First-principles data

formula & case & theory & change in outward dipole moment per cell from the pre-reaction to the post-reaction surface (any gaseous product removed) [e Å] \\
\hline
α-cristobalite SiO$_2$(101) with a single-silanol surface concentration of 4.9 × 10¹⁴ cm⁻² & reaction O-Si(OMe)3* + H2O → O-Si(OH)(OMe)2* + MeOH (co-reactant's ligand exchange; following O-H* + Si(OMe)4 → O-Si(OMe)3* + MeOH; the grafted Si is bonded to one O of the surface), calculated in a cell of 1.63 square nanometers & r²SCAN+rVV10 & -0.11 \\